formula; space group; system; method; remark; result
Ta; Im-3m, no. 229; randomly distributed Sn_Ta substitutional defects, N_defects/N_sites = 12.0/100; DFT (PBEsol); -; "shortest distance from Sn to the nearest Sn 2.92 Å; shortest distance from Sn to the nearest Ta 2.79 Å; shortest distance from Ta to the nearest Ta 2.70 Å"
loss of one H atom from adsorbed AlHCl to the surface, forming AlCl* and H*, on Al-terminated NiAl(100); -; -; r2SCAN+rVV10//rev-vdW-DF2; this method puts whole depositions too far uphill; reaction energy (each species adsorbed separately) -0.26 eV
C substituting for Si close to the interface of SiO2 with the polar 4H-SiC surfaces; -; 2.1 Å into the amorphous SiO2 from interface 1, the Si face, (0001), of 4H-SiC against SiO2, at a site bonded to 4 O, Fermi level at the VBM of 4H-SiC, against graphite and Si; HSE06 hybrid DFT; "one site in one model; includes a wider rearrangement of the stack; not checked against measurements"; formation energy (charge 0) 6.54 eV
electron-induced heterolytic cleavage NbF4(NCO) → NbF3(NCO)⁺ + F⁻ in the gas phase; -; -; CCSD(T)//ωB97X-D3(BJ); not checked against measurements; thermochemical threshold energy at 0 K 9.57 eV
rhombohedral AlLaO3; R-3c, no. 167; La monovacancy (VLa), spin-polarized, total moment 4 μB at charge state +1 and 3 μB at charge state 0; HISS; "the spin is unsure; such values missed their lab check"; "vertical emission energy if radiative (electron capture at charge +1) 4.08 eV; vertical photoionization energy (hole release from charge +1) 2.08 eV"
V2AlC (vanadium aluminum carbide); P63/mmc, no. 194; Mo-for-Al substitution (Mo(Al)); optB86b-vdW on r2SCAN geometries; not checked against measurements; solution energy (against bulk Mo and bulk Al) 1.13 eV
beta-Ga2O3; C2/m; Ir on Ga's site, charge +2, spin 1, on the Ga site with 6 O at a mean 2.00 Å, about Cs symmetry, nucleus: Ga with 4 O at 1.81 to 1.94 Å, 3.39 Å from the atom with the most spin; r2SCAN on HSE06 geometries; -; "quadrupole coupling eQVzz/h of ⁶⁹Ga 29.6 MHz; net spin on the atom (in its Voronoi cell) 0.006 electrons"
α-AlF3(01-12) with a single AlF3 ad-unit; -; reaction Al(acnac)2* + F* → AlF(acnac)2(g) (acnac = 4-iminopent-2-en-2-olate) at the added Al atom (originally bonded to 5 F), 1.92 nm² supercell; HSE06-D3(BJ)//r2SCAN+rVV10; not checked against measurements; desorption energy of the etch product 3.45 eV
SiH3N(CH3)2(ads) → SiH2N(CH3)2(ads) + H(ads) over F-precovered (12.3 per nm²) Ru/Si-terminated RuSi(110) of the CsCl type; -; supercell area of 0.97 nm²; rev-vdW-DF2; "this method missed its lab check on clean surfaces' barriers; the surface itself rearranges; the layer rearranges into a lower form than its reference; an adsorbed state may be short-lived; it may split as it lands; the layer has a lower arrangement that the search missed; counts from the reactant's rearranged layer; may include a further rebuilding of the surface"; activation barrier from the adsorbed reactant 0.50 eV
(101) surface of α-cristobalite SiO2 with 4.9 Q³ silanols/nm²; -; loss peak (mostly the O-H stretch of OH bonded to Al) in the infrared difference spectrum (after less before, reacting groups only, field normal to the surface, 20 cm-1 line width) of the step Al-O-H* + Hf(NMe2)4 → Al-O-Hf(NMe2)3* + HNMe2 (earlier: AlMe3 monomer binds at O-H and loses Me as CH4, then H2O replaces the grafted group's Me with OH, releasing CH4 (twice)), 1.6 nm² surface cell; r2SCAN+rVV10; "not checked against measurements; the product may have lower forms"; infrared intensity lost (per cell, as that of one line of the same height) 29 km/mol
gas-phase formation of Al(CH3)2Br and HCl from Al(CH3)2Cl and HBr by protonolysis; -; -; transition-state theory with Eckart tunneling on PW6B95-D3(BJ)//ωB97X-D3(BJ); "the same calculation in ωB97M-V missed its lab check on rates; overstated, as the saddle lies below the reactants"; "log10 of the rate constant in cm³ molecule⁻¹ s⁻¹ (100 °C, high-pressure limit) -11.9; log10 of the rate constant in cm³ molecule⁻¹ s⁻¹ (200 °C, high-pressure limit) -12.2; log10 of the rate constant in cm³ molecule⁻¹ s⁻¹ (300 °C, high-pressure limit) -12.3; log10 of the rate constant in cm³ molecule⁻¹ s⁻¹ (400 °C, high-pressure limit) -12.4"
cubic Y2O3; Ia-3; Al on Y's site next to interstitial O, charge -2, on the Y site with 6 O at 2.25 to 2.33 Å, atom: Y with 7 O at 2.22 to 2.52 Å, 2.2 Å from the defect; r2SCAN meta-GGA; -; "Bader charge of Y (ground state) 2.21 e; change in the Bader charge of Y (from the perfect crystal) 0.01 e"
4H-SiC; -; complex formed by a Cl-for-C substitution and a Ti-for-Si substitution (ClC–TiSi), 4H polytype, charge +1, spin 1, on the quasi-cubic site of C and the quasi-cubic site of Si, about Cs symmetry, nucleus: Si with 4 C at 1.87 to 1.90 Å, 4.8 Å from the atom with the most spin, mean of 2 alike; PBEsol on HSE06 geometries; the ground state is unsure; net spin on the atom (in its Voronoi cell) 0.021 electrons
vapor-phase exchange reaction of Ta(CH3)3Cl2 with SiH3N(CH3)2 yielding Ta(N(CH3)2)(CH3)2Cl2 and SiH3CH3; -; -; r2SCAN-D4//ωB97X-D3(BJ); not checked against measurements; reaction enthalpy at 298 K -81.8 kJ/mol
HfZrO4 (hafnium zirconium oxide); Pc, no. 7; complex formed by a F-for-O substitution and a W-for-Hf substitution (FO–WHf), polar orthorhombic phase, Hf and Zr in alternate (001) planes, charge +1, spin 1, on the O site with 2 Hf and 1 Zr at a mean 2.11 Å, about C1 symmetry, nucleus: O with 1 W at 2.07 Å, 2 Zr at 2.14 to 2.26 Å and 1 Hf at 2.24 Å, 2.07 Å from the atom with the most spin; DD-PBE0 on HSE06 geometries; -; "isotropic ¹⁷O hyperfine coupling a 0.10 MHz; axial ¹⁷O hyperfine coupling b (A∥ = a + 2b) 2.80 MHz; quadrupole coupling eQVzz/h of ¹⁷O -2.53 MHz; net spin on the atom (in its Voronoi cell) 0.065 electrons"
Ru(chd) adsorbed on Ru(10-15) precovered with 11.8 O per nm²; -; 1.35 nm² cell, chd: 1,3-cyclohexadiene; rev-vdW-DF2; "this method missed its lab check on clean surfaces; the layer rearranges into a higher form than its reference, and a lower one may exist; the search may have missed a lower arrangement of the layer"; formation energy (against Ru(s), CH4(g) and H2(g)) 5.33 eV
bare Rh(111); -; "reaction Me* → CH2* + H* (ligand's decomposition on a metal; following CH4 → Me* + H), 0.99 nm² cell"; RPBE//r2SCAN+rVV10; "not checked against measurements; its electronic state is in doubt; r2SCAN+rVV10's magnetism here may be an artefact; the initial surface has a lower form"; reaction energy 0.04 eV
HfO2; Pca21; F on O's site next to F on O's site, charge +1, spin 1/2, on the O site with 3 Hf at a mean 2.10 Å and the O site with 3 Hf at a mean 2.10 Å, about C1 symmetry, nucleus: O with 4 Hf at 2.12 to 2.22 Å, 2.12 Å from the atom with the most spin; r2SCAN on HSE06 geometries; "this charge is never the stable one; the electron may be partly the host's own; in a test radical the isotropic part was over 25% off the all-electron value"; "isotropic ¹⁷O hyperfine coupling a -16.1 MHz; axial ¹⁷O hyperfine coupling b (A∥ = a + 2b) -7.86 MHz"
bare TiO2 anatase (101) surface; -; "surface Ti atom (bonded to 5 O, and to Cl of the adsorbate; 0.6 Å below the adsorbate-free surface's top heavy atom) beside reacted SiHCl3 (split into Cl2HSi (on O and Ti) and Cl (on Ti)), coverage 0.86 × 10¹⁴ cm⁻²"; HSE06 ΔSCF on r2SCAN+rVV10 geometries; "its lab check passed, but had no case like this; other products may be lower; less sure for a transition metal in a compound"; core-level Ti 2p3/2 binding-energy shift (relative to the substrate's own line) 0.15 eV
monoclinic ZrO2; P21/c, no. 14; Rh-for-Zr substitution (RhZr), charge 0, spin 1/2, about C1 symmetry, nucleus: Zr with 7 O at 2.06 to 2.28 Å, 3.41 Å from the atom with the most spin; HSE06 hybrid DFT; "hardly checked against measurements for such a metal; the isotropic part is numerically unsure by about 3 MHz; the isotropic part lacks core polarization"; isotropic ⁹¹Zr hyperfine coupling a -5.60 MHz
Mn dopant on the Zn sublattice at the (21-30)-plane 180° domain wall in wurtzite ZnO; -; kinked IDB*, kink spacing 2½ cells, migrating by kink motion, charge state 0, one defect per 89 Å² of wall; r2SCAN on r2SCAN+rVV10 geometries; not checked against measurements; "barrier for the wall to step through the defect (easier direction) 0.460 eV; barrier for the wall to step through the defect (harder direction) 0.461 eV; highest overall climb for the wall to pass the defect (easier direction) 0.510 eV; highest overall climb for the wall to pass the defect (harder direction) 0.523 eV; barrier for the same area of wall without the defect 0.486 eV"
amorphous In-Zn oxide (In:Zn = 2:1); -; "O atom (bonded to 2 In and 2 Zn; 3.35 Å from the defect) at interstitial H (charge -1; as H on metal; nearest metals In at 1.8 Å, In at 2.0 Å, Zn at 2.9 Å, Zn at 3.1 Å and In at 3.4 Å)"; HSE06 on r2SCAN geometries; "such values missed their lab check; a learned potential made the glass; usually not the lowest form at this charge"; quadrupole coupling C_Q of ¹⁷O 2.02 MHz
CuAu-type GaInAs2; -; Pd-for-Ga substitution (PdGa), spin-polarized, total moment 1 μB at charge state 0 and 0 μB at charge state -1; HISS; "from an extrapolated curve; such barriers missed their lab check, and real ones can be far lower"; classical capture barrier from the configuration-coordinate curves (hole capture at charge -1) 0.10 eV
alpha-Ti; P63/mmc, no. 194; migration of the Nb(Ti)–V(Ti) pair, path: the lowest for long-range travel within one plane; RPBE; "a rival form or path lies close; the same calculation in PBEsol missed its lab check"; "lowest principal value of the saddle's elastic dipole less the ground state's orientation average (positive if it expands the crystal) -6.8 eV; middle principal value of the saddle's elastic dipole less the ground state's orientation average (positive if it expands the crystal) -1.8 eV; highest principal value of the saddle's elastic dipole less the ground state's orientation average (positive if it expands the crystal) 6.1 eV"